First-principles data

Ag5Zn6Ga in Immm; r2SCAN meta-GGA; average net Bader charge per Ag atom -0.27 e; average net Bader charge per Zn atom 0.24 e; average net Bader charge per Ga atom -0.08 e
Mg3Zn2Al in Fd-3m; r2SCAN meta-GGA; average net Bader charge per Mg atom 1.29 e; average net Bader charge per Zn atom -2.03 e; average net Bader charge per Al atom 0.20 e
RbHgTlTe in F-43m; r²SCAN+rVV10; energy above the convex hull 51 meV atom⁻¹; atomization energy per atom 2.15 eV per atom; crystal density 7.42 g/cm3; SOC-corrected formation energy -0.506 eV per atom
BaPtBiAs in Cmcm; r²SCAN+rVV10; reflectance at a wavelength of 450 nm 38 %; reflectance at a wavelength of 550 nm 42 %; reflectance at a wavelength of 633 nm 47 %; reflectance at a wavelength of 650 nm 48 %